A sheet of PdGeS3 was studied in DFT-LDA (remark: doubtful: this method may have relaxed the cell to another structure than the given one), where its electron affinity χ equals 4.8 eV.